Computed values

a collision-limit estimate on CCSD(T)//PBE0-D3(BJ) gives the gas-phase reaction YCl2(OMe) → YCl2 + OMe (remark: not checked against measurements) a log10 of an upper bound on the high-pressure rate constant in s⁻¹ (200 °C) of -37.4, a log10 of an upper bound on the high-pressure rate constant in s⁻¹ (300 °C) of -27.8 and a log10 of an upper bound on the high-pressure rate constant in s⁻¹ (400 °C) of -21.1.
a collision-limit estimate on ωB97M(2)//PBE0-D3(BJ) gives the gas-phase reaction ZnH(SiH3) → Zn(SiH3) + H (remark: not checked against measurements) a log10 of an upper bound on the high-pressure rate constant in s⁻¹ (200 °C) of -18.7, a log10 of an upper bound on the high-pressure rate constant in s⁻¹ (300 °C) of -12.5 and a log10 of an upper bound on the high-pressure rate constant in s⁻¹ (400 °C) of -8.1.
a collision-limit estimate on r2SCAN-D4//PBE0-D3(BJ) predicts that the gas-phase reaction MoCl4(PMe3)2 → MoCl3(PMe3)2 + Cl (remark: not checked against measurements) has a log10 of an upper bound on the high-pressure rate constant in s⁻¹ (200 °C) of -19.3, a log10 of an upper bound on the high-pressure rate constant in s⁻¹ (300 °C) of -13.0 and a log10 of an upper bound on the high-pressure rate constant in s⁻¹ (400 °C) of -8.6.
a collision-limit estimate on ωB97M(2)//PBE0-D3(BJ) gives the gas-phase reaction CoBr3 → CoBr2 + Br (remark: not checked against measurements) a log10 of an upper bound on the high-pressure rate constant in s⁻¹ (200 °C) of -0.7, a log10 of an upper bound on the high-pressure rate constant in s⁻¹ (300 °C) of 2.1 and a log10 of an upper bound on the high-pressure rate constant in s⁻¹ (400 °C) of 4.2.
a collision-limit estimate on CCSD(T)//PBE0-D3(BJ) predicts that the gas-phase reaction AlH3(AsH3) → AlH3 + AsH3 (remark: not checked against measurements) has a log10 of an upper bound on the high-pressure rate constant in s⁻¹ (200 °C) of 11.4, a log10 of an upper bound on the high-pressure rate constant in s⁻¹ (300 °C) of 12.2 and a log10 of an upper bound on the high-pressure rate constant in s⁻¹ (400 °C) of 12.7.
a collision-limit estimate on ωB97M-V//PBE0-D3(BJ) predicts that the gas-phase reaction [GaH2I]2 → 2 GaH2I (remark: not checked against measurements) has a log10 of an upper bound on the high-pressure rate constant in s⁻¹ (200 °C) of 7.8, a log10 of an upper bound on the high-pressure rate constant in s⁻¹ (300 °C) of 9.6 and a log10 of an upper bound on the high-pressure rate constant in s⁻¹ (400 °C) of 10.8.
a collision-limit estimate on r2SCAN-D4//PBE0-D3(BJ) predicts that the gas-phase reaction WO2(NEt2)2 → WO2(NEt2) + NEt2 (remark: not checked against measurements) has a log10 of an upper bound on the high-pressure rate constant in s⁻¹ (200 °C) of -17.8, a log10 of an upper bound on the high-pressure rate constant in s⁻¹ (300 °C) of -11.1 and a log10 of an upper bound on the high-pressure rate constant in s⁻¹ (400 °C) of -6.4.
a collision-limit estimate on CCSD(T)//PBE0-D3(BJ) gives the gas-phase reaction Sc(tBu)Cl2 → ScCl2 + tBu (remark: not checked against measurements) a log10 of an upper bound on the high-pressure rate constant in s⁻¹ (200 °C) of -10.3, a log10 of an upper bound on the high-pressure rate constant in s⁻¹ (300 °C) of -5.2 and a log10 of an upper bound on the high-pressure rate constant in s⁻¹ (400 °C) of -1.5.
a collision-limit estimate on CCSD(T)//PBE0-D3(BJ) gives the gas-phase reaction ReI(CO)5 → Re(CO)5 + I (remark: not checked against measurements) a log10 of an upper bound on the high-pressure rate constant in s⁻¹ (200 °C) of -13.0, a log10 of an upper bound on the high-pressure rate constant in s⁻¹ (300 °C) of -7.7 and a log10 of an upper bound on the high-pressure rate constant in s⁻¹ (400 °C) of -4.1.
a collision-limit estimate on CCSD(T)//PBE0-D3(BJ) predicts that the gas-phase reaction PbMe → Pb + Me (remark: not checked against measurements; spin-orbit coupling is treated only roughly) has a log10 of an upper bound on the high-pressure rate constant in s⁻¹ (200 °C) of -0.4, a log10 of an upper bound on the high-pressure rate constant in s⁻¹ (300 °C) of 2.3 and a log10 of an upper bound on the high-pressure rate constant in s⁻¹ (400 °C) of 4.2.
a collision-limit estimate on r2SCAN-D4//PBE0-D3(BJ) gives the gas-phase reaction ScBr → Sc + Br (remark: not checked against measurements; a ground state's spin is unsure) a log10 of an upper bound on the high-pressure rate constant in s⁻¹ (200 °C) of -30.6, a log10 of an upper bound on the high-pressure rate constant in s⁻¹ (300 °C) of -22.6 and a log10 of an upper bound on the high-pressure rate constant in s⁻¹ (400 °C) of -17.0.
a collision-limit estimate on r2SCAN-D4//PBE0-D3(BJ) predicts that the gas-phase reaction Ta(NEt)(NEt2)3 → Ta(NEt)(NEt2)2 + NEt2 (remark: not checked against measurements) has a log10 of an upper bound on the high-pressure rate constant in s⁻¹ (200 °C) of -17.9, a log10 of an upper bound on the high-pressure rate constant in s⁻¹ (300 °C) of -11.1 and a log10 of an upper bound on the high-pressure rate constant in s⁻¹ (400 °C) of -6.4.
a collision-limit estimate on CCSD(T)//PBE0-D3(BJ) gives the gas-phase reaction SiMe3(dmp) → SiMe3 + dmp (dmp: 3-dimethylaminopropyl) (remark: not checked against measurements) a log10 of an upper bound on the high-pressure rate constant in s⁻¹ (200 °C) of -20.9, a log10 of an upper bound on the high-pressure rate constant in s⁻¹ (300 °C) of -13.6 and a log10 of an upper bound on the high-pressure rate constant in s⁻¹ (400 °C) of -8.6.
a collision-limit estimate on r2SCAN-D4//PBE0-D3(BJ) gives the gas-phase reaction AsH → As + H (remark: not checked against measurements) a log10 of an upper bound on the high-pressure rate constant in s⁻¹ (200 °C) of -15.9, a log10 of an upper bound on the high-pressure rate constant in s⁻¹ (300 °C) of -10.5 and a log10 of an upper bound on the high-pressure rate constant in s⁻¹ (400 °C) of -6.7.
a collision-limit estimate on CCSD(T)//PBE0-D3(BJ) predicts that the gas-phase reaction CuCp(NH3) → CuCp + NH3 (remark: not checked against measurements) has a log10 of an upper bound on the high-pressure rate constant in s⁻¹ (200 °C) of -1.9, a log10 of an upper bound on the high-pressure rate constant in s⁻¹ (300 °C) of 1.2 and a log10 of an upper bound on the high-pressure rate constant in s⁻¹ (400 °C) of 3.3.
a collision-limit estimate on CCSD(T)//PBE0-D3(BJ) predicts that the gas-phase reaction TaF5(NH2Me) → TaF5 + MeNH2 (remark: not checked against measurements) has a log10 of an upper bound on the high-pressure rate constant in s⁻¹ (200 °C) of 1.7, a log10 of an upper bound on the high-pressure rate constant in s⁻¹ (300 °C) of 4.5 and a log10 of an upper bound on the high-pressure rate constant in s⁻¹ (400 °C) of 6.4.